First-principles data

r²SCAN predicts that cubic LaAlO3 has an enthalpy of formation of -3.7 eV/atom. In experiments on La2Al2O6 (R-3c), the formation enthalpy is -3588 kJ/mol (298 K). PBE+U predicts that K2FeAs2O7 [P-421m, no. 113] has an enthalpy of formation of -1.9 eV/atom. MACE-MPA-0+D3(BJ) (machine-learned potential) predicts that AlB5N4P2 [Amm2, no. 38] has an enthalpy of formation of -0.4 eV/atom. GGA-PBEsol predicts that WS3 [P4/mbm] has an enthalpy of formation of -0.2 eV/atom. PBEsol+D3(BJ) predicts that spinel CdAl2S4 [Fd-3m] (remark: doubtful: it includes the strain energy of another functional's geometry) has an enthalpy of formation of -1.1 eV/atom. GGA-PBEsol predicts that In2Ga2N3As [Cm, no. 8] (remark: doubtful: it includes the strain energy of another functional's geometry) has an enthalpy of formation of 0.0 eV/atom. MACE-MPA-0 (machine-learned potential) predicts that In8P7As [R3] has an enthalpy of formation of -0.1 eV/atom. GGA-PBE predicts that CoGe [Pnma, no. 62] (remark: doubtful: it includes the strain energy of another functional's geometry) has an enthalpy of formation of -0.1 eV/atom. PW91 predicts that PbBeS2 [P-6m2, no. 187] (remark: doubtful: it includes the strain energy of another functional's geometry) has an enthalpy of formation of -0.5 eV/atom. GGA-PBE predicts that Ru2RhNiAl4 [R-3m, no. 166] has an enthalpy of formation of -0.8 eV/atom. PET-OMat-S+D3(BJ) (machine-learned potential) gives Y2Al3B3N8 [Pm, no. 6] an enthalpy of formation of -1.0 eV/atom. r2SCAN+rVV10 predicts that GeIn2S2Te2 [Imm2, no. 44] (remark: doubtful: it includes the strain energy of another functional's geometry) has an enthalpy of formation of -0.3 eV/atom. PET-OMat-S (machine-learned potential) predicts that TiSi4C5 [P3m1] has an enthalpy of formation of -0.2 eV/atom. GGA-PBE predicts that Hf2ZrS6 [Immm, no. 71] (remark: doubtful: it includes the strain energy of another functional's geometry) has an enthalpy of formation of -1.3 eV/atom. r²SCAN predicts that Lu3C2I [P-3m1, no. 164] has an enthalpy of formation of -0.9 eV/atom. rev-vdW-DF2 gives Sn3Ge5Se7Te [Pm, no. 6] an enthalpy of formation of -0.3 eV/atom.